Crystal; System; Theory; Remark; Mean bond distance from O to its 4 nearest-neighbor cations at the surface where the vacuum level is lower [Å]; Mean Bader charge on O atoms coordinated by 4 cations on the lower-vacuum-level face [e]; avg. bond length of OH bound to 2 cations (lower-E_vac face) [Å]; Average partial charge (Bader) on OH attached to 2 cations on the face where the vacuum level is lower [e]
M-phase (P21/c) Hf0.5Zr0.5O2 (001) film with 6 layers of metal ions and vacuum on both sides; alternating planes of hafnium and zirconium, uptake of 2 HCl per 27 Å² cell on each face; r2SCAN+rVV10; "not checked against measurements; sensitive to the arrangement of H"; 2.23; -1.36; 2.06; -0.65